DFT results

formula; space group; functional; result
SrAlLaIn; P4mm; HSE06; calculated VBM–CBM gap 0.00 eV
germanium(II) telluride; P6_3/mmc; r2SCAN; "DOS within ~0.2 eV of E_F 0.178 states/eV per atom; avg. Fermi velocity v_F 5.898 10⁵ m/s"